- diamond cubic elemental silicon (Fd-3m, No. 227), N_i, overall spin moment 0 μB when the defect charge is +1, 1 μB when it is 0: DFT (r2SCAN) offset ΔQ of the potential energy curve minima for charge states +1 and 0 1.84 amu^½ Å, maximum atomic displacement between charge states +1 and 0 0.32 angstrom
- titanium mononitride (TiN) (Fm-3m, No. 225), free-standing 1.06 nm thick (100) film, [001] transport, 5 ML slab, 300 K: PBEsol on rescaled r²SCAN geometries (remark: not checked against measurements) Sharvin conductance per width G_Sh/W at a Fermi-level offset of -0.2 eV 15.2 G₀/nm, Sharvin conductance per width G_Sh/W at a Fermi-level offset of -0.1 eV 15.6 G₀/nm, Sharvin conductance per width G_Sh/W at a Fermi-level offset of +0.1 eV 16.1 G₀/nm, Sharvin conductance per width G_Sh/W at a Fermi-level offset of +0.2 eV 16.0 G₀/nm
- the gas-phase ligand exchange SiH(CH3)3 + Zn(C2H5)2 → SiH(CH2CH3)(CH3)2 + Zn(C2H5)(CH3): transition-state theory with Eckart tunneling on ωB97M-V//ωB97X-D3(BJ) (remark: not checked against measurements) base-10 logarithm of the high-pressure-limit probability of reaction per collision at 100 °C -32.5, base-10 logarithm of the high-pressure-limit probability of reaction per collision at 200 °C -27.0, base-10 logarithm of the high-pressure-limit probability of reaction per collision at 300 °C -23.3, base-10 logarithm of the high-pressure-limit probability of reaction per collision at 400 °C -20.7
- HfBr4/W(110), clean surface, coverage 0.88 × 10¹⁴ cm⁻², molecular state: rev-vdW-DF2 (remark: at best metastable, as a reacted form is lower in r2SCAN+rVV10) shortest bond length between an Hf atom of the adsorbate and an W atom of the surface 2.55 angstrom
- a free-standing (111) film of 3 cation layers cut from polar orthorhombic (Pca21) HfO2, polar axis c, 1×2 cell, with 1 × (O²⁻ added on the positive face and O²⁻ taken off on the negative face) per 90 Å² cell: r²SCAN+rVV10 (remark: not checked against measurements) expansion (+) or contraction (−) of the 1–2 cation layer spacing relative to bulk (numbering starts at the face the polarization points toward) 0.6 %, expansion (+) or contraction (−) of the 2–3 cation layer spacing relative to bulk (numbering starts at the face the polarization points toward) -0.3 %
- amorphous In-Zn oxide (In:Zn = 1:3), Zn atom (bonded to 4 O; 2.82 Å from the defect) at interstitial H (charge -1; as H on metal; nearest metals Zn at 1.7 Å, In at 1.9 Å, Zn at 2.6 Å, Zn at 2.8 Å and Zn at 3.2 Å): DFT (r2SCAN) (remark: not checked against measurements; a learned potential made the glass; usually not the lowest form at this charge; without the cell's charged background, about 0.2 eV higher per unit of positive charge; with the core hole its sign may differ) Zn 1s XPS binding energy shift (initial-state approximation) referenced to the mean of all Zn sites in the defect-free film -0.43 eV, initial-state zinc 1s core-electron binding energy minus that of the same atom without the defect -0.05 eV
- SiN(CH3)2 adsorbed on the Si-terminated (10-11) surface of hexagonal MoSi2: rev-vdW-DF2 net QTAIM charge on the adsorbate 0.13 e, adsorbate-induced work function change, one adsorbate per 1.07 nm² -0.80 eV, upper end of the adsorbate's harmonic vibrational spectrum 3010 cm⁻¹
- CH3NH2 adsorbed on Co(0001): detailed balance with unit sticking on r²SCAN+rVV10//rev-vdW-DF2 (remark: the same calculation in rev-vdW-DF2 missed its lab check on binding energies) log10 of the thermal desorption rate constant k_des in s⁻¹ at 200 °C 5.0, log10 of the thermal desorption rate constant k_des in s⁻¹ at 300 °C 7.0, log10 of the thermal desorption rate constant k_des in s⁻¹ at 400 °C 8.3